Calculated properties

amorphous SiO2 capped with amorphous HfO2 (model no. 2), O atom (bonded to 2 Si at 1.65 to 1.68 Å and 1 Hf at 2.25 Å; 0.6 Å into the amorphous SiO2 from the interface) in a stack by HSE06 ΔSCF (remark: atoms' shifts narrowly missed their lab check; one small model of the interface; includes this model's interface dipole) → O 1s binding energy shift relative to the average inside the amorphous HfO2 2.33 eV
CH3-functionalized a-SiO2 with 4.1 Si-CH3 sites per nm², O atom (in C11H20O2; bonded to C, and to Si of the surface; accepting an H bond from O) of reacted 2,2,6,6-tetramethyl-3,5-heptanedione (enol) (turned into C12H23O2 (with CH3 from the slab, on Si)), coverage 0.34 per nm² by HSE06 ΔSCF on r2SCAN+rVV10 geometries (remark: not checked against measurements; one small patch, and a learned potential made the glass; other products may be lower) → core-level O 1s binding-energy shift (relative to O bonded to C in gaseous Hthd) 0.16 eV